Q: What does GW (G₀W₀@PBE) give for rhombohedral CaB$_2$SnO$_6$ (R$\bar{3}$)?
A: The calculated E$_{gap}$ is 6.33 eV.

Q: What does DFT-PBE give for orthorhombic La$_2$ScAl$_3$O$_9$ (Cmmm)?
A: The volume per atom is 10.6 Å³/atom.